DFT results

reaction Ru(CH3)Cp(CO)2* + H* → RuCp(CO)2* + CH4* on Ru(0001) / RPBE//rev-vdW-DF2 (remark: this method puts whole depositions too far uphill) / reaction energy E<sub>rxn</sub>, non-interacting separate adsorbates -1.29 eV
clean (001) surface of C54-TiSi<sub>2</sub>, reaction Mo(NMe2)4 → C8H23MoN4* + H* (by C-H scission; Mo(NMe2)4 = tetrakis(dimethylamido)molybdenum), 1.57 nm² cell / r2SCAN+rVV10 (remark: not checked against measurements; other bonds change too; the slab has a lower form) / energy of the adsorbed products relative to the separated reactants -4.02 eV
non-crystalline TiO<sub>2</sub> with 4.1 surface OH groups per square nanometer, reaction O-H* + HfCl4 → O-HfCl3* + HCl, 1.46 nm² cell / optB88-vdW//r2SCAN+rVV10 (remark: not checked against measurements; one patch of a glass that a learned potential made) / energy of the adsorbed products relative to the separated reactants -1.60 eV / ΔE, separated reactants → separated products -1.07 eV / ΔE<sub>des</sub> (gaseous product) 0.53 eV
CH<sub>3</sub>CH<sub>2</sub>CH<sub>3</sub>(a) → CH<sub>3</sub>CH<sub>2</sub>CH<sub>2</sub>(a) + H(a) on the Rh(211) facet / optB88-vdW//rev-vdW-DF2 (remark: not checked against measurements) / reaction energy E<sub>rxn</sub>, non-interacting separate adsorbates -0.20 eV
(111) surface of iridium carrying 3.9 O per nm² on the terrace, etch step *IrO + *O → IrO2(g) (the Ir is an adatom, and takes O from the terrace), 1.02 nm² cell / rev-vdW-DF2//r2SCAN+rVV10 (remark: not checked against measurements) / surface reaction energy before product desorption 0.27 eV
decomposition of adsorbed MoO<sub>2</sub>(C<sub>2</sub>H<sub>5</sub>)Cl to adsorbed MoO<sub>2</sub>Cl and adsorbed C<sub>2</sub>H<sub>5</sub> on the Mo(110) surface / optB88-vdW//rev-vdW-DF2 (remark: this method puts whole depositions too far uphill) / reaction energy E<sub>rxn</sub>, non-interacting separate adsorbates -0.32 eV
bond scission in SiHBr<sub>2</sub>* yielding SiHBr* + Br* on hexagonal MoSi<sub>2</sub>(10-11) terminated by Si atoms / r2SCAN+rVV10//rev-vdW-DF2 (remark: not checked against measurements; the surface itself rearranges) / reaction energy E<sub>rxn</sub>, non-interacting separate adsorbates -0.81 eV
H<sub>2</sub>O(a) + Cl(a) → HCl(a) + OH(a) on Mo<sub>3</sub>Si(110) (Si-terminated) / r2SCAN+rVV10//rev-vdW-DF2 (remark: not checked against measurements) / reaction energy E<sub>rxn</sub>, non-interacting separate adsorbates 0.63 eV
non-crystalline Al<sub>2</sub>O<sub>3</sub> with 7.2 surface OH groups per square nanometer, reaction [CH3O3S]* + MoO2Cl2 → Cl* + [CH3O3S]MoO2Cl at a full inhibitor layer of methanesulfonic acid (bound by MeSO3H + OH* → CH3SO3* + H2O; 3.6 per nm²), 1.11 nm² cell / optB88-vdW//r2SCAN+rVV10 (remark: not checked against measurements; one patch of a glass that a learned potential made; the slab has a lower form) / ΔE, separated reactants → separated products 1.00 eV
the reaction cyclo[C(CH2CH3)(SiH)CHCHCHCH]* → (EtCp)* + SiH* on Ni/Si-terminated NiSi(111) / RPBE//rev-vdW-DF2 (remark: not checked against measurements; the surface itself rearranges) / reaction energy E<sub>rxn</sub>, non-interacting separate adsorbates -0.80 eV
reaction Hf(N(CH3)2)2(NH3)* → Hf(N(CH3)2)2(NH2)* + H* on Hf/N-terminated HfN(100) / optB88-vdW//rev-vdW-DF2 (remark: this method puts whole depositions too far uphill; the program warned about an electronic state) / reaction energy E<sub>rxn</sub>, non-interacting separate adsorbates -0.90 eV
dried amorphous SiO2, with strained, exposed Si and 1.4 free OH per nm², reaction RuO4 → RuO3* + O* (opening one of the surface's Si-O bonds), 1.45 nm² cell / rev-vdW-DF2//r2SCAN+rVV10 (remark: not checked against measurements; one patch of a glass that a learned potential made; the slab has a lower form) / reaction energy with the products still adsorbed and the surface annealed, referenced to the separated reactants -0.11 eV